Simulation summary

LuMgNO (space group P4/mmm, No. 123) | PBEsol | elastic stiffness coefficient c13 88.36 GPa | elastic stiffness coefficient c33 373.4 GPa | elastic stiffness coefficient c44 132.2 GPa | Poisson's ratio (Voigt–Reuss–Hill average) 0.190 | vL (polycrystal) 6.494 km s⁻¹ | speed of sound (shear waves, polycrystal) 4.016 km s⁻¹
Sc2CdS4 (space group P-42m, No. 111) | PBEsol | elastic stiffness coefficient c13 23.73 GPa | elastic stiffness coefficient c33 33.24 GPa | elastic stiffness coefficient c44 13.56 GPa | Poisson's ratio (Voigt–Reuss–Hill average) 0.343 | vL (polycrystal) 3.689 km s⁻¹ | speed of sound (shear waves, polycrystal) 1.803 km s⁻¹
AlGa4InP6 (space group P3m1, No. 156) | PBEsol | elastic stiffness coefficient c13 37.77 GPa | elastic stiffness coefficient c33 177.8 GPa | elastic stiffness coefficient c44 36.92 GPa | Poisson's ratio (Voigt–Reuss–Hill average) 0.261 | Vickers hardness (empirical model) 6.938 GPa | vL (polycrystal) 5.965 km s⁻¹
CsLiZnSe2 (space group I-4m2) | PBEsol | elastic stiffness coefficient c13 17.34 GPa | elastic stiffness coefficient c33 42.90 GPa | elastic stiffness coefficient c44 18.55 GPa | Poisson's ratio (Voigt–Reuss–Hill average) 0.226 | vL (polycrystal) 3.372 km s⁻¹ | speed of sound (shear waves, polycrystal) 2.007 km s⁻¹
AlAu2Mg (space group P4/mmm, No. 123) | PBEsol | elastic stiffness coefficient c13 96.20 GPa | elastic stiffness coefficient c33 132.4 GPa | elastic stiffness coefficient c44 53.51 GPa | Drude plasma energy ħω_p averaged over directions 7.995 eV | Drude plasma frequency for light polarized in the basal plane 8.472 eV | ħω_p,c 6.942 eV
Zn2NaKSb2 (space group P-3m1, No. 164) | PBEsol | elastic stiffness coefficient c13 9.68 GPa | elastic stiffness coefficient c33 20.45 GPa | elastic stiffness coefficient c44 12.40 GPa | Poisson's ratio (Voigt–Reuss–Hill average) 0.209 | vL (polycrystal) 3.489 km s⁻¹ | speed of sound (shear waves, polycrystal) 2.115 km s⁻¹
ordered Sc0.5In0.5N (space group R-3m, No. 166) | PBEsol | elastic stiffness coefficient c13 102.0 GPa | elastic stiffness coefficient c33 359.6 GPa | elastic stiffness coefficient c44 85.10 GPa | Poisson's ratio (Voigt–Reuss–Hill average) 0.264 | vL (polycrystal) 7.213 km s⁻¹ | speed of sound (shear waves, polycrystal) 4.084 km s⁻¹
LuKPo2 (space group P63/mmc, No. 194) | PBEsol | elastic stiffness coefficient c13 16.02 GPa | elastic stiffness coefficient c33 45.70 GPa | elastic stiffness coefficient c44 16.59 GPa | Poisson's ratio (Voigt–Reuss–Hill average) 0.251 | vL (polycrystal) 2.588 km s⁻¹ | speed of sound (shear waves, polycrystal) 1.492 km s⁻¹
Hf2AgCu (space group P4mm) | PBEsol | elastic stiffness coefficient c13 114.5 GPa | elastic stiffness coefficient c33 180.8 GPa | elastic stiffness coefficient c44 79.72 GPa | Poisson's ratio (Voigt–Reuss–Hill average) 0.309 | vL (polycrystal) 4.148 km s⁻¹ | speed of sound (shear waves, polycrystal) 2.180 km s⁻¹
Ba2Cs2AsSb (space group P4mm, No. 99) | PBEsol | elastic stiffness coefficient c13 10.88 GPa | elastic stiffness coefficient c33 25.87 GPa | elastic stiffness coefficient c44 2.63 GPa | Poisson's ratio (Voigt–Reuss–Hill average) 0.332 | vL (polycrystal) 2.172 km s⁻¹ | speed of sound (shear waves, polycrystal) 1.088 km s⁻¹
PdSrO3 (space group P63mc, No. 186) | PBEsol | elastic stiffness coefficient c13 29.89 GPa | elastic stiffness coefficient c33 231.9 GPa | elastic stiffness coefficient c44 1.94 GPa | Poisson's ratio (Voigt–Reuss–Hill average) 0.377
Ba4H4IBr3 (space group I4mm) | PBEsol | elastic stiffness coefficient c13 23.71 GPa | elastic stiffness coefficient c33 37.71 GPa | elastic stiffness coefficient c44 17.05 GPa | Poisson's ratio (Voigt–Reuss–Hill average) 0.280 | vL (polycrystal) 3.267 km s⁻¹ | speed of sound (shear waves, polycrystal) 1.804 km s⁻¹
KNaCdTe2 (space group I-4m2) | PBEsol | elastic stiffness coefficient c13 9.80 GPa | elastic stiffness coefficient c33 35.06 GPa | elastic stiffness coefficient c44 0.92 GPa | Poisson's ratio (Voigt–Reuss–Hill average) 0.382
CdSb2 (space group P43212, No. 96) | PBEsol | elastic stiffness coefficient c13 28.66 GPa | elastic stiffness coefficient c33 57.75 GPa | elastic stiffness coefficient c44 16.18 GPa | Poisson's ratio (Voigt–Reuss–Hill average) 0.319 | vL (polycrystal) 3.249 km s⁻¹ | speed of sound (shear waves, polycrystal) 1.677 km s⁻¹
Ir2CoNi (space group I-4m2) | PBEsol | elastic stiffness coefficient c13 238.3 GPa | elastic stiffness coefficient c33 535.0 GPa | elastic stiffness coefficient c44 219.7 GPa | Poisson's ratio (Voigt–Reuss–Hill average) 0.274 | vL (polycrystal) 5.707 km s⁻¹ | speed of sound (shear waves, polycrystal) 3.185 km s⁻¹
RhRbSe2 (space group R3m, No. 160) | PBEsol | elastic stiffness coefficient c13 34.67 GPa | elastic stiffness coefficient c33 79.98 GPa | elastic stiffness coefficient c44 26.85 GPa | Poisson's ratio (Voigt–Reuss–Hill average) 0.281 | vL (polycrystal) 3.994 km s⁻¹ | speed of sound (shear waves, polycrystal) 2.204 km s⁻¹